interstitial H near SiO$_2$ on the (0001)/(000-1) faces of 4H-SiC, model 3, 2.4 Å into the amorphous SiO2 from interface 2, the C face, (000-1), of 4H-SiC against SiO2, bonded to 1 O at charge +1, bonded to 1 O at charge -1 | HISS (remark: one site in one model; includes a wider rearrangement of the stack; its rebonding leaves an atom further out short of a bond; involves a charge that breaks a bond of the interface's own; the H stays a proton, with its electrons on the stack's own atoms; its depth differs with its charge; the same calculation in HSE06 missed its lab check) | effective correlation energy U_eff at charge state 0 1.02 eV
gaseous Ge(OMe)3, name: trimethoxogermanium | binary-encounter-Bethe (BEB) theory on G0W0 levels//ωB97X-D3(BJ) (remark: not checked against measurements) | total ionization cross section at an incident electron energy of 70 eV 17.7 Å² | total ionization cross section at an incident electron energy of 100 eV 17.5 Å² | total ionization cross section at an incident electron energy of 200 eV 14.3 Å² | total ionization cross section at an incident electron energy of 500 eV 8.53 Å² | total ionization cross section at an incident electron energy of 1000 eV 5.21 Å²
amorphous oxide with a metal composition of In:Ga:Zn = 1:1:4, Ga atom (neighbours O at 1.83, 1.85 and 1.87 Å; H at 1.61 Å; nearest metal Zn at 2.97 Å; 1.61 Å from the defect) at an O vacancy holding one H (charge -1; as H on metal; the missing O was bonded to 1 In, 1 Ga and 2 Zn; nearest metals Ga at 1.9 Å, Zn at 2.1 Å, In at 2.4 Å, Zn at 2.6 Å and In at 3.3 Å) | LAK on r2SCAN geometries (remark: such values missed their lab check; a learned potential made the glass; it may ionize in a larger cell; metals trap two of the electrons, and in HSE06 such forms are almost never as stable as charge +1; the sign means little, as η is near 1) | ⁷¹Ga quadrupolar coupling constant C_Q -7.0 MHz | asymmetry η$_Q$ of the quadrupole coupling tensor 1
tetragonal (P42/nmc) HfO2 with La on 6.25% of the cation sites and H on 3.12% of the anion sites, stress-free, one quasi-random Hf30La2O62H2 cell | DFT-PBEsol (remark: not checked against measurements; the tetragonal cell is distorted, and is tetragonal only on average) | ε$_∞$ (mean) 5.19
hydroxylated α-Al2O3(0001), with 15.3 bridging OH per nm², reaction O-H* + (O)2AlEt* → (O)3Al* + C2H6 (later ligand exchange; following O-H* + AlEt3 → O-AlEt2* + C2H6 and then O-H* + O-AlEt2* → (O)2AlEt* + C2H6; the grafted Al is bonded to two O and one OH of the surface), 1.37 nm² cell | r2SCAN+rVV10 | R(H-C) in the transition-state geometry, new bond 1.47 angstrom | transition-state interatomic distance of the O–H bond broken in the reaction 1.22 angstrom | transition-state interatomic distance of the Al–C bond broken in the reaction 2.13 angstrom | lower bound on the TS imaginary frequency 1282 1/cm
HfZrO$_4$ (hafnium zirconium oxide) [Pc], complex formed by a Sc atom occupying a Hf lattice site and a Ta atom occupying a Hf lattice site, polar orthorhombic phase, Hf and Zr in alternate (001) planes, charge +1, spin 1/2, about C1 symmetry, nucleus: O with 1 Sc at 2.16 Å, 1 Hf at 2.25 Å and 1 Zr at 2.27 Å, with the most spin | DFT-HSE06 | oxygen-17 hyperfine interaction tensor eigenvalue closest to zero 74.2 MHz | intermediate-magnitude principal value of the ¹⁷O hyperfine tensor 75.5 MHz | ¹⁷O principal hyperfine coupling constant (largest in magnitude) -288 MHz | core spin-polarisation contribution to A$_{iso}$(¹⁷O) 103 MHz
the reaction Ru(cod)(CO)3* → Ru(CO)3* + cod* on Ru(0001) precovered with 7.5 NH per nm², 1.59 nm² cell, cod: 1,5-cyclooctadiene | harmonic transition-state theory on r2SCAN+rVV10//rev-vdW-DF2 (remark: the same calculation in rev-vdW-DF2 missed its lab check on clean surfaces' barriers; the layer has a lower arrangement that the search missed; only an estimate, as no saddle converged; may be too fast, as any rise to the separated fragments isn't counted) | log10 of the reactive sticking probability at 300 °C, assuming no blocking by the layer 0.0
zinc-blende ZnS(110) with 1 ML of H$_2$S (one per surface Zn), one-third dissociated into SH and H, band of the rock of SH2 bonded to Zn (the lower in wavenumber of 2 such; 2 modes per cell) at the reacting site after the step S-H* + MoO2Cl2 → S-MoO2Cl* + HCl, 1.2 nm² cell | r2SCAN+rVV10 (remark: the product may have lower forms) | harmonic frequency ω of the band's lowest-frequency mode 584 1/cm | maximum harmonic wavenumber among the band's modes 599 1/cm
AlN(10$\bar{1}$0) surface with one OH bonded to each topmost Al atom and one H to each topmost N atom, reaction O-H* + TiCl4 → O-TiCl3* + HCl (first ligand exchange), 0.93 nm² cell | HSE06-D3(BJ)//r2SCAN+rVV10 (remark: r2SCAN+rVV10 missed its lab check on barriers; a higher saddle may lie on the way; other bonds change too) | activation energy from the adsorbed state 0.91 eV | energy of the transition state with respect to the infinitely separated reactants -0.98 eV | reverse barrier from an intermediate 0.58 eV
AlH$_2$(CH$_2$CHCH$_2$) adsorbate on NiAl(100), Al-terminated | rev-vdW-DF2 (remark: some starts fell apart, so it may be short-lived) | ΔZPE_ads 0.01 eV | work function shift on adsorption at 1 adsorbate per 1.0 nm² -0.04 eV | ω$_{max}$ of the adsorbate (harmonic) 3026 1/cm
In-Ga-O in the amorphous phase (In:Ga at. ratio 1:1), O atom (neighbours Ga at 1.84 Å (which has 4 O), In at 2.08 Å (5 O), In at 2.14 Å (5 O); 3.66 Å from the defect) at an O vacancy (charge +2; the missing O was bonded to 1 In and 2 Ga; nearest metals Ga at 1.7 Å, Ga at 1.8 Å, In at 2.1 Å, Ga at 2.9 Å and Ga at 3.2 Å), 1 eV broadening, energy scale calibrated to ZnO's measured peak | r2SCAN with half a core hole (remark: not checked against measurements; a learned potential made the glass; includes a lasting rearrangement of the glass) | X-ray absorption cross-section σ at O K-edge peak 1 of 3 1.00 Mb | O K-edge XANES peak height (absolute cross section, 2nd of 3 peaks) 1.03 Mb | O K-edge absorption cross section at the 3rd of 3 peaks 0.71 Mb
hydroxylated monoclinic HfO$_2$($\bar{1}$11) with 2.3 terminal and 2.3 bridging OH/nm², reaction O-Ta(NtBu)(NEt2)2* + H2O → O-Ta(NtBu)(NEt2)(OH)* + HNEt2 (co-reactant's ligand exchange; following O-H* + Ta(NtBu)(NEt2)3 → O-Ta(NtBu)(NEt2)2* + HNEt2; the grafted Ta is bonded to two O of the surface), 1.31 nm² cell | rev-vdW-DF2//r2SCAN+rVV10 (remark: not checked against measurements) | precursor-state adsorption energy before reaction (negative = bound) -1.09 eV | ΔE$_{rxn}$ from the separated reactants to the separated products -0.85 eV | reaction energy at the most stable site found, from separated reactants to separated products -1.04 eV | energy of reaction from isolated reactants to adsorbed products, before any product desorbs -1.02 eV | desorption energy of the gaseous product 0.17 eV
the gas-phase dissociative ionization e⁻ + As(SMe)3 → As(SMe)2 + SMe⁺ (rearranged) + 2 e⁻ | PBE0-D3(BJ)//ωB97X-D3(BJ) (remark: not checked against measurements) | thermodynamic threshold energy at 0 K 10.45 eV
cubic W [Im$\bar{3}$m], kink in a step parallel to the [1$\bar{1}$1] direction on the (110) facet, unreconstructed, from the vicinal (11 7 -2) surface with kinks 7.3 Å apart and terraces 8.7 Å wide, for the W atom with 11 neighbours within 3.28 Å | DFT-PBEsol | outward displacement from the bulk position normal to the vicinal surface -0.01 angstrom | average relative bond-length change Δd/d$_{bulk}$ -0.5 % | centre of the occupied d band (ε$_d$ − E$_F$) -2.40 eV
amorphous Si$_{28}$B$_{24}$N$_{54}$C$_8$H$_{10}$ cell representing SiBCN with 8 at.% H, one NO molecule, at one cell's bottleneck, in a ring of 8 Si, 3 B and 11 N atoms, centred 1.95 Å from the nearest atom of the undisturbed glass, closest contact O to H 2.00 Å | rev-vdW-DF2 on r2SCAN+rVV10 geometries (remark: not checked against measurements; the glass is a bond-switching model; the search can miss sites where the gas takes an electron or reacts; for the intact gas, which may also react with the glass) | permeation energy barrier ΔE$_{perm}$ (top of the easiest pathway through the glass, with the free gas as zero) 0.80 eV
beta-Ga$_2$O$_3$, complex formed by a Ca atom occupying a Ga lattice site and a Si atom occupying a Ga lattice site, charge 0, at a 6-fold site of Ga and a 4-fold site of Ga, C1 symmetry, local vibrational mode: the 4th highest of 4, mostly of atoms other than the defect's Si | DFT-r2SCAN (remark: may lie within the host's longitudinal optical band) | fraction of the mode's kinetic energy on an O atom 1.66 Å from the defect's Si (larger fraction of 2 such atoms) 0.40 | fraction of the mode's kinetic energy on one O atom 1.65 Å from the defect Si atom 0.22 | proportion of the vibrational mode's kinetic energy carried by an O neighbour 1.66 Å away from the Si of the defect (lesser share of 2 such neighbours) 0.15 | fraction of the mode's kinetic energy localized on the defect's Si atom 0.07 | fraction of the mode's kinetic energy on one O atom 1.61 Å from the defect Si atom 0.04